Crystal & Symmetry & System & Functional & Result & measured \\
\hline
Au3NiAs8 & R-3 & - & HSE & density of states within about 0.4 eV of the Fermi level 0.349 states/eV per atom & - \\
infinite-layer CuSrO2 & P4/mmm & - & r²SCAN & lattice constant a 3.906 Å; lattice constant c 3.449 Å & a = 3.925 Å (synthesised at high pressure and temperature) \\
D03 GaFe3 & Fm-3m & point defect Ru(Fe) (next to 8 Fe), site fraction 1/24 & PET-OMat-S (machine-learned potential) & substitution energy 0.75 eV & - \\
MnCuSrSe3 & P21/m & (010)-oriented surface, film 3.9 angstroms in thickness & GGA-PBEsol & mean distance to the nearest neighbour 2.469 Å; distance between the film's outermost nuclei 3.138 Å; shortest distance between two atoms 2.295 Å & - \\